Calculated properties

| formula | symmetry | case | functional | remark | result | measured |
|---|---|---|---|---|---|---|
| Pt<sub>8</sub>Pb | I4/mmm | - | SevenNet-l3i5 (machine-learned potential) | - | elastic stiffness coefficient c<sub>44</sub> 49.35 GPa; polycrystalline Poisson's ratio ν (Hill average) 0.420; speed of sound (longitudinal, polycrystalline) 3.487 km s⁻¹; S-wave velocity of the polycrystalline material 1.292 km s⁻¹; Debye temperature (elastic) 171.2 K | - |
| TaNi<sub>2</sub> | Fd-3m | - | GGA-PBEsol | - | incompressibility 249 GPa | - |
| YPtPO | P4/nmm | - | GGA-PBEsol | - | D(E) averaged from about 0.2 eV below to about 0.2 eV above E<sub>F</sub> 0.370 states/eV per atom | - |
| BaCoO<sub>2</sub> | Cmme | ε<sub>biax</sub> = +0.75% in the (010) plane | GGA-PBEsol | - | longest Ba–X distance (X = first-shell neighbor) 3.264 angstrom; relative change in the (010) interplanar spacing -0.485 % | - |
| C<sub>7</sub>H<sub>16</sub>F<sub>3</sub>NO<sub>3</sub>S | P-1 | 2 GPa | HSE06+D3 | doubtful | hole effective mass (harmonic mean over directions) 7.023 m_e | - |
| XA-type Fe<sub>2</sub>CoSi | - | ε<sub>biax</sub> = +3% in the (001) plane | r2SCAN meta-GGA | - | mean in-plane stress (negative in compression) 7.160 GPa | - |
| WPtNi<sub>2</sub>Al<sub>4</sub> | R3m | - | r2SCAN meta-GGA | - | average volume per atom 13 Å³ per atom | - |
| pyrochlore yttrium zirconate | - | - | HSE06 hybrid DFT | - | a-axis length 10.47 angstrom; ρ 5.466 g/cm³; mean nearest-neighbour distance 2.128 angstrom; minimum distance from Y to its nearest neighbors 2.267 angstrom; longest Y–X distance (X = first-shell neighbor) 2.499 angstrom | - |
| Ti<sub>2</sub>RuNi<sub>2</sub>Ag<sub>5</sub> | P4/mmm | - | PET-OMat-S (machine-learned potential) | without LO-TO splitting | highest phonon wavenumber at q = 0 (without LO–TO splitting) 220 cm⁻¹ | - |
| Al₂GaInSb₄ | R3m | - | GGA-PBEsol | - | Hill-averaged shear modulus G<sub>H</sub> 26.13 GPa; VRH-averaged elastic modulus E 66.72 GPa; elastic stiffness coefficient c<sub>11</sub> 88.03 GPa; elastic stiffness coefficient c<sub>12</sub> 32.92 GPa; elastic stiffness coefficient c<sub>13</sub> 27.51 GPa; elastic stiffness coefficient c<sub>33</sub> 96.54 GPa | - |
| Hf<sub>2</sub>MnNi<sub>2</sub> | Immm | - | SCAN | doubtful: it includes the strain energy of another functional's geometry | formation enthalpy -0.4 eV per atom | - |
| Ga<sub>2</sub>Se<sub>2</sub>Te | R3m | - | optPBE-vdW | - | lowest Γ-point phonon frequency excluding acoustic modes (imaginary reported as negative) -68.96 cm⁻¹ | - |
| SnGe<sub>2</sub>Si<sub>5</sub> | Pmm2 | - | SCAN+rVV10 | - | average volume per atom 22 Å³ per atom | - |
| sphalerite-type cadmium(II) selenide | - | [111] axis strained by +2.25%, remaining dimensions unchanged | HSE06 hybrid DFT | - | computed lowest direct band-gap energy E<sub>dir</sub> 1.398 eV; hole effective mass (harmonic mean over directions) 0.268 m_e; ΔE vs. the undeformed cell 3.439 meV/atom; axial stress under uniaxial loading (tensile positive) 1.817 GPa | unstrained CdSe (P63mc): hole mass 0.6 m_e; unstrained CdSe (zincblende, F-43m): band gap 1.7 eV (300 K) |
| BiAsOS2 | P4/nmm | on the lattice of BiSbOS2 | r2SCAN+D3(BJ) | - | computed lowest direct band-gap energy E<sub>dir</sub> 0.679 eV | - |
| C<sub>2</sub>H<sub>3</sub>CuClN | P2<sub>1</sub>/m | - | r2SCAN+D3(BJ) | - | strong optical absorption onset E<sub>onset</sub> at 10 μm⁻¹ 3.708 eV; spectral reflectance at 589 nm 10.55 %; index of refraction at 589 nm 1.962; extinction coefficient k at 589 nm 0.000; index of refraction at 193 nm 1.752; extinction coefficient k at 193 nm 0.167 | - |